Calculated properties

compound & case & method & remark & segregation energy from an interstitial site in bulk Cu (negative if bound) [eV] \\
\hline
interfacial B in the Cu(111)/TaN(111) coincidence cell (rocksalt TaN terminated by Ta) & solute at the most open of the Cu sites, 0.72 nm² of interface per solute, matching 13:9 surface unit cells, rotated 13.9°, TaN at -2.3% and -2.3% strain & DFT (r2SCAN) & not checked against measurements; an idealized interface, with no sites tried inside the TaN; the partner has distorted & -0.83 \\